{"formula": "CdScInO4", "sg": "R3m, #160", "case": "neutral Sc_i defect, 28 atoms per supercell, pure elements as reference", "xc": "PW91", "remark": "doubtful: it includes the strain energy of another functional's geometry", "E_f [eV]": -1.77}
{"formula": "normal spinel Mg2TiO4", "sg": "Fd-3m", "case": "neutral Mg-on-Ti antisite, 28-atom cell, from the pure elements", "xc": "DFT-PBE", "E_f [eV]": 6.97}
{"formula": "TaWS4", "sg": "P-6m2, #187", "case": "neutral V_Ta defect, 24 atoms per supercell, pure elements as reference", "xc": "PBE+D3(BJ)", "E_f [eV]": 5.57}
{"formula": "W2Mo2S7Te", "sg": "Cm, #8", "case": "neutral Mo_i defect, 24 atoms per supercell, pure elements as reference", "xc": "rVV10", "remark": "doubtful: the cells may differ in a second way, such as a distortion that only some of them made, so their differences needn't come from the stated change", "E_f [eV]": 2.53}
{"formula": "SnGe3Si2N8", "sg": "Pm", "case": "neutral Ge vacancy (site 3 of 3), 28-atom cell, from the pure elements", "xc": "DFT-PBEsol", "E_f [eV]": 9.06}
{"formula": "Ta3NbO10", "sg": "Pm, #6", "case": "neutral V_O defect (site 3 of 10), 28 atoms per supercell, pure elements as reference", "xc": "DFT-PBEsol", "remark": "doubtful: it includes the strain energy of another functional's geometry", "E_f [eV]": 6.20}
{"formula": "Y2PdNiBi2", "sg": "R3m", "case": "neutral Ni-on-Pd antisite, 24-atom cell, from the pure elements", "xc": "MACE-MPA-0 (machine-learned potential)", "E_f [eV]": 0.80}
{"formula": "Pt4GeSi", "sg": "C2/m, #12", "case": "neutral Pt_Ge defect, 24 atoms per supercell, pure elements as reference", "xc": "DFT-PBEsol", "E_f [eV]": 2.66}
{"formula": "SnGe2O6", "sg": "C2, #5", "case": "neutral V_O defect (site 3 of 3), 36 atoms per supercell, pure elements as reference", "xc": "PBE+D3", "remark": "doubtful: it includes the strain energy of another functional's geometry", "E_f [eV]": 2.92}
{"formula": "Hf3ZrO8", "sg": "P1, #1", "case": "neutral V_O defect (site 7 of 8), 24 atoms per supercell, pure elements as reference", "xc": "revPBE", "remark": "doubtful: it includes the strain energy of another functional's geometry", "E_f [eV]": 6.09}
{"formula": "YSc2InN4", "sg": "R3m, #160", "case": "neutral V_N defect (next to 3 Sc and 3 Y), 32 atoms per supercell, pure elements as reference", "xc": "DFT-r2SCAN", "E_f [eV]": 4.40}
{"formula": "Al6P4AsSb", "sg": "Cm, #8", "case": "neutral V_P defect (site 4 of 4), 36 atoms per supercell, pure elements as reference", "xc": "DFT-PBEsol", "E_f [eV]": 4.08}
{"formula": "GaAl5As4Sb2", "sg": "P1", "case": "neutral As-on-Al antisite (site 3 of 5), 24-atom cell, from the pure elements", "xc": "DFT-PBE", "remark": "doubtful: it includes the strain energy of another functional's geometry", "E_f [eV]": 2.08}
{"formula": "Ta2AsP", "sg": "P-6m2, #187", "case": "neutral V_Ta defect, 36 atoms per supercell, pure elements as reference", "xc": "DFT-PBE", "remark": "doubtful: it includes the strain energy of another functional's geometry", "E_f [eV]": 3.82}
{"formula": "TiGeSi", "sg": "F222", "case": "neutral Ti vacancy (next to 4 Ge and 6 Si), 36-atom cell, from the pure elements", "xc": "PET-MAD-S 1.6 (machine-learned potential)", "E_f [eV]": 3.53}
{"formula": "Ga3AlAs4", "sg": "Pm, #6", "case": "neutral Li_i defect, 32 atoms per supercell, pure elements as reference", "xc": "SevenNet-0+D3(BJ) (machine-learned potential)", "E_f [eV]": -0.75}
{"formula": "TaWMo", "sg": "I4mm", "case": "neutral Ta vacancy, 27-atom cell, from the pure elements", "xc": "DFT-r2SCAN", "E_f [eV]": 5.26}
{"formula": "BaSrTi2O6", "sg": "P4mm", "case": "neutral Li interstitial, 30-atom cell, from the pure elements", "xc": "optB88-vdW", "remark": "doubtful: it includes the strain energy of another functional's geometry", "E_f [eV]": 0.73}
{"formula": "GaAs", "sg": "P3m1, #156", "case": "neutral V_Ga defect, gallium-rich, 36 atoms/cell", "xc": "DFT-PBE", "remark": "doubtful: it includes the strain energy of another functional's geometry", "E_f [eV]": 2.64}
{"formula": "TlGeI3", "sg": "Cmcm, #63", "case": "neutral Ge_I defect (site 2 of 2), 30 atoms per supercell, pure elements as reference", "xc": "DFT-r2SCAN", "remark": "doubtful", "E_f [eV]": 3.06}
{"formula": "HfWO5", "sg": "Pm, #6", "case": "neutral V_O defect (site 5 of 5), 28 atoms per supercell, pure elements as reference", "xc": "PW91", "remark": "doubtful: it includes the strain energy of another functional's geometry", "E_f [eV]": 3.64}
{"formula": "InGaO3", "sg": "Cm, #8", "case": "neutral In_Ga defect (6-fold site), 30 atoms per supercell, pure elements as reference", "xc": "DFT-PBE", "remark": "doubtful: it includes the strain energy of another functional's geometry", "E_f [eV]": 0.96}
{"formula": "MgZnO2", "sg": "P3m1, #156", "case": "neutral V_O defect (site 5 of 6), 36 atoms per supercell, pure elements as reference", "xc": "BLYP", "remark": "doubtful: it includes the strain energy of another functional's geometry", "E_f [eV]": 5.48}
{"formula": "GeSb2Se4", "case": "neutral V_Ge defect in a sheet, 28 atoms per supercell, pure elements as reference", "xc": "rev-vdW-DF2", "remark": "doubtful", "E_f [eV]": 1.56}